First-principles data

* hcp Li, substitutional zinc (Zn$_{Li}$), 1 out of 36: revPBE density of states within about 0.4 eV of the Fermi level 0.440 states/eV per atom
* breithauptite (NiSb), neutral missing antimony atom (v$_{Sb}$), calculated in a cell of 48 atoms: DFT-PBE density of states within about 0.4 eV of the Fermi level 0.621 states/eV per atom
* Hf6Al2CN (C2/m), neutral Al-on-Hf antisite (next to 1 C and 1 N), 30-atom cell: DFT-PBEsol density of states within about 0.4 eV of the Fermi level 0.534 states/eV per atom
* ZrZn2Ga (P4/mmm): DFT (LDA) density of states within about 0.4 eV of the Fermi level 0.326 states/eV per atom
* MgAg (P3m1), neutral missing magnesium atom (v$_{Mg}$) (site 2 of 6), calculated in a cell of 48 atoms: DFT-PBE (remark: doubtful) density of states within about 0.4 eV of the Fermi level 0.290 states/eV per atom
* hexagonal TiB$_2$, neutral missing titanium atom (v$_{Ti}$), calculated in a cell of 24 atoms: DFT-PBEsol density of states within about 0.4 eV of the Fermi level 0.197 states/eV per atom
* Sn$_4$Si$_4$C$_5$Ge$_3$ (Pm): rev-vdW-DF2 density of states within about 0.4 eV of the Fermi level 0.137 states/eV per atom
* HfTe$_2$ (P$\bar{3}$m1), vanadium dopant on a hafnium site, 1 out of 9: PBE+D3(BJ) (remark: doubtful) density of states within about 0.4 eV of the Fermi level 0.346 states/eV per atom, net spin moment of the cell 1.702 μB, largest spin moment on one atom 1.632 μB